Compound	Space group	Method	Volume [Å3/atom]
Hg3Se2Te	Cm, no. 8	PET-OMAD-S+D3(BJ) (machine-learned potential)	29.7
Ga2Al2P3Sb	P3m1	r2SCAN meta-GGA	22.4